DFT results

1. LiSr4N2F3 in C2/m: r2SCAN meta-GGA average volume per atom 18 Å3/atom